Calculated properties

According to PBEsol on r2SCAN geometries, Cu on Ta's site in amorphous Ni50Ta50 (mean over sites) (remark: the same calculation in r2SCAN missed its lab check; a learned potential made the glass; only 2 sites gave a value; sites were chosen for an easy hop of the host's atom) has an activation energy of the vacancy hop relative to Ta's own (barrier difference less binding) of 0.55 eV.
According to r²SCAN, W on Ta's site in amorphous Ir45Ta55 (mean over sites) (remark: this method missed its lab check; a learned potential made the glass; only 2 sites gave a value; sites were chosen for an easy hop of the host's atom) has an activation energy of the vacancy hop relative to Ta's own (barrier difference less binding) of 1.07 eV.